Calculated properties

Formula	System	Theory	Remark	Work function φ [eV]
Fe	(110) thin film, with a thickness of about 11 Å	r²SCAN	doubtful	4.46